compound	symmetry	case	functional	result
Rb2ScInO4	P2/m	temperature: 300, carriers: electrons, doping: 19	AMSET in r²SCAN	n-type Seebeck coefficient S (10¹⁹ cm⁻³, 300 K, AMSET) -141 μV K⁻¹
TiV4B4P3	P-6m2	-	GGA-PBEsol	electrical resistivity of a square nanowire 8 nm wide at 300 K 33.1 μΩ-cm